First-principles data

Rh-Au compound RhAu₅ [Amm2]; r²SCAN; V/N 16.9 Å³/atom